First-principles data

optB88-vdW//rev-vdW-DF2 predicts that the reaction Ta(CH3O)4(NH)* → Ta(CH3O)4* + NH* on N-terminated ε-TaN(10-11) (remark: this method puts whole depositions too far uphill) has a reaction energy (each species adsorbed separately) of -1.00 eV.
rev-vdW-DF2 gives the surface step SiH3Cl* → SiH2Cl* + H* on the Si-terminated (011) facet of MnP-structured RhSi (axis convention b < a < c) at 12.6 Si/nm² precoverage (1.58 nm² cell) (remark: not checked against measurements; the search may have missed a lower arrangement of the layer) a reaction energy (each species adsorbed separately) of -0.75 eV.
r2SCAN+rVV10 predicts that the etch step ClF3(g) → ClF (near the surface, with no covalent bond to it) + 2 F (each on 1 Ti), with the surface's O-O formed, and Ti-O parted (ClF3 breaking its Cl-F bond) on pristine anatase TiO2(001) (1.28 nm² cell) (remark: not checked against measurements; other bonds change too; the surface is metastable, as it has a lower form) has a reaction energy (from the separated reactants to the product) of -3.23 eV.
r2SCAN+rVV10 gives the ligand transfer O* + Hacnac → O-H* + acnac* (acnac = 4-iminopent-2-en-2-olate), which hands acnac to a top Y atom (originally bonded to 5 O) on adsorbate-free Y2O3(111) (bixbyite) (1.94 nm² cell) (remark: not checked against measurements; the ligand ends on another atom) a reaction energy (from the separated reactants to the product) of -2.48 eV.
rev-vdW-DF2//r2SCAN+rVV10 gives the etch step *TaF3 + *F → TaF4(g) (the Ta is an adatom, and takes F from the terrace) on Ta(110) with 3.3 F per nm² on its terrace (1.23 nm² cell) (remark: not checked against measurements; the initial surface has a lower form) a reaction energy (to the adsorbed products, before desorption) of -0.06 eV and a reaction energy (to the adsorbed product in its lowest form found) of -0.30 eV.
RPBE//rev-vdW-DF2 predicts that surface decomposition of CH3CCH* to CH3CC* + H* on the Al termination of Ni2Al3(10-11) (remark: not checked against measurements) has a reaction energy (each species adsorbed separately) of 0.40 eV.
optB88-vdW//rev-vdW-DF2 predicts that the reaction SiClN(C(CH3)(NCH3))(CH3)* → Me-amd* + SiCl* on Co/Si-terminated CoSi2(110) (Me-amd: N,N'-dimethylacetamidinate) (remark: not checked against measurements) has a reaction energy (each species adsorbed separately) of -0.37 eV.
RPBE//rev-vdW-DF2 predicts that NHNH(ads) → NHN(ads) + H(ads) on the Rh(100) surface (remark: not checked against measurements) has a reaction energy (each species adsorbed separately) of 0.11 eV.
optB88-vdW//rev-vdW-DF2 predicts that the reaction AlH3(N(CH3)3)* → AlH3* + N(CH3)3* on Al/Cu-terminated η2-CuAl(001) (axes b < c < a) (remark: this method puts whole depositions too far uphill) has a reaction energy (each species adsorbed separately) of 0.11 eV.
RPBE//r2SCAN+rVV10 gives the ligand transfer F* + CF3COOH → CF3COO* + HF, which hands CF3COO to a top Hf atom (originally bonded to 5 F and 3 O) on fluorine-terminated m-HfO2(-111) with a F surface density of 18.3 nm⁻² (1.31 nm² cell) (remark: not checked against measurements; the ligand ends on another atom; the starting site has a lower form; the surface is metastable, as it has a lower form) a reaction energy (from the separated reactants to the separated products) of 0.51 eV.
rev-vdW-DF2 predicts that the reaction MoCp2Cl2* + H* → MoCpCl2* + CpH* on Mo(110) (remark: this method puts whole depositions too far uphill) has a reaction energy (each species adsorbed separately) of -2.24 eV.
r2SCAN+rVV10//rev-vdW-DF2 gives surface decomposition of SiIN(CH3)2* to SiN(CH3)2* + I* on the Si termination of Mo5Si3(110) (remark: not checked against measurements) a reaction energy (each species adsorbed separately) of -0.91 eV.